Simulation summary

Formula	Symmetry	Method	Remark	Energy of mixing from MgCd2SSe2 and MgCd2TeSe2 in the Immm structure [meV/atom]
Mg2Cd4TeSSe4	C2/m	PET-MAD-S 1.6 (machine-learned potential)	doubtful: the cell and its end members may not have kept one structure	3.671